Calculated properties

tetragonal indium monoxide (I4/mmm) by PBEsol -> magnetic moment 0.00 μ_B/atom
tetragonal Sc2TcH2 (I4/mmm) by PBE -> magnetic moment 0.00 μ_B/atom
Fr2YAcS4 (P-3m1) by r2SCAN -> magnetic moment 0.00 μ_B/atom
cubic Cu2P (Fm-3m) by r2SCAN -> magnetic moment 0.00 μ_B/atom
rhombohedral cadmium orthotellurate (R-3) by r2SCAN -> magnetic moment 0.00 μ_B/atom
orthorhombic Ac3AlO6 (Cmc21) by r2SCAN -> magnetic moment 0.00 μ_B/atom
La2RhBi4 (P-4m2) by r2SCAN+rVV10 -> magnetic moment 0.00 μ_B/atom
tetragonal Ba2HfSe2S2 (I4/mmm) by r2SCAN+rVV10 -> magnetic moment 0.00 μ_B/atom